crystal, space group, system, method, remark, result
W2AlSb3, #115, -, TASK, -, density of states within about 0.2 eV of the Fermi energy 0.712 states/eV per atom
Hf4Al2CF, #164, -, DFT-HSE06, -, density of states within about 0.2 eV of the Fermi energy 0.327 states/eV per atom
TiW3, P4/mmm, -, DFT-PBEsol, -, "density of states within about 0.2 eV of the Fermi energy 0.691 states/eV per atom; mean Fermi speed 6.053 10⁵ m/s; direction-averaged ωp 7.207 eV; ħω_p,ab 7.340 eV; c-axis unscreened plasma energy 6.931 eV; ρ0λ averaged over transport directions 6.938 10⁻¹⁶ Ω m²"
Pd3Au, #139, at 8 GPa, DFT-r2SCAN, -, density of states within about 0.2 eV of the Fermi energy 1.436 states/eV per atom; mean Fermi speed 2.584 10⁵ m/s
Au4Al3, Immm, on the lattice of Pd4Al3, DFT-r2SCAN, -, density of states within about 0.2 eV of the Fermi energy 0.163 states/eV per atom
VCoGe, #194, -2.4% biaxial strain in the (0001) plane, vdW-DF3-opt1, "doubtful: the average over energy may be far from the value at the Fermi level itself, and can even change the other way", density of states within about 0.2 eV of the Fermi energy 1.035 states/eV per atom
Mg3Ni2Cu, #65, -, WC, doubtful, density of states within about 0.2 eV of the Fermi energy 0.441 states/eV per atom
Ni2AuSn2, P3m1, at 12 GPa, mBEEF, -, density of states within about 0.2 eV of the Fermi energy 0.349 states/eV per atom
Mo3Cu, #65, -, DFT-r2SCAN, -, density of states within about 0.2 eV of the Fermi energy 0.575 states/eV per atom; mean Fermi speed 6.226 10⁵ m/s; modulus of rigidity (Hill average) 89.83 GPa; aggregate Young's modulus Y (VRH) 238.9 GPa; Hill-averaged Poisson ratio 0.330; longitudinal wave velocity of the polycrystalline aggregate 5.990 km/s
SrPbCu2Sb2, #164, -, MS2, -, density of states within about 0.2 eV of the Fermi energy 0.200 states/eV per atom
CuNiSn4, P4/mmm, -, BEEF-vdW, -, density of states within about 0.2 eV of the Fermi energy 0.390 states/eV per atom
Nb3Te2, I4/mmm, -1% biaxial strain in the (001) plane, r²SCAN+D3(BJ), -, density of states within about 0.2 eV of the Fermi energy 0.441 states/eV per atom; strain energy per atom 3.662 meV atom⁻¹; avg. in-plane stress (+ = tension) -2.748 GPa